Simulation summary

At the r²SCAN level, an O vacancy near the SiO$_2$/Si$_{0.5}$Ge$_{0.5}$(001) interface, with Si$_{0.5}$Ge$_{0.5}$ strained to Si (at a depth of 0.7 Å in amorphous SiO$_2$ from interface 2, 2-fold coordinated by Si) (remark: one site in one model; shallow levels aren't counted) shows a stable charge across the gap of Si0.5Ge0.5 of 0.00 e. According to r²SCAN, •Si≡(Ge,O,Si) dangling bond near the interface of the HfO$_2$/SiO$_2$/Si$_{0.5}$Ge$_{0.5}$(001) stack with the Si$_{0.5}$Ge$_{0.5}$ strained to Si (0.6 Å into Si$_{0.5}$Ge$_{0.5}$ from interface 1 (top (001) face of Si$_{0.5}$Ge$_{0.5}$, in contact with SiO$_2$)) (remark: one site in one model; shallow levels aren't counted) has a stable charge across the gap of Si0.5Ge0.5 of 0.00 e.